Simulation summary

Q: What does optB88-vdW//r²SCAN+rVV10 give for the reaction [C2H5O]* + MoO2Cl2 → Cl* + [C2H5O]MoO2Cl at a full inhibitor layer of ethanol (bound by EtOH + OH* → C2H5O* + H2O; 5.9 per nm²) on amorphous HfO2 film surface with an areal OH density of 6.7/nm² (A = 1.19 nm² per cell) (remark: not checked against measurements; one patch of a glass that a learned potential made)?
A: The ΔE_rxn (separated reactants → separated products) is -0.21 eV.

Q: What does r²SCAN+rVV10 give for the reaction [C6H6N]* + Hf(NO3)4 → NO3* + [C6H6N]Hf(NO3)3 at a full inhibitor layer of aniline (bound by aniline → C6H6N* + ½ H2; 5.4 per nm²), less one molecule per cell, on clean Cu(111) (A = 1.48 nm² per cell) (remark: not checked against measurements; a surface atom is drawn up, over an unknown barrier)?
A: The reaction energy from the separated reactants to the adsorbed products is 0.41 eV and the ΔE_rxn (separated reactants → separated products) is 1.45 eV.

Q: What does r²SCAN+rVV10//rev-vdW-DF2 give for the CHCHCHCCHCHO* + O* → CHCHCHCCHCO* + OH* step on the (111) surface of Ir (remark: not checked against measurements)?
A: The reaction energy E_rxn, non-interacting separate adsorbates is -0.33 eV.

Task: estimate the r²SCAN+rVV10//rev-vdW-DF2 result for the C2H2* + O* → CHC* + OH* step on the (111) surface of Mo (remark: not checked against measurements).
Answer: reaction energy E_rxn, non-interacting separate adsorbates 0.25 eV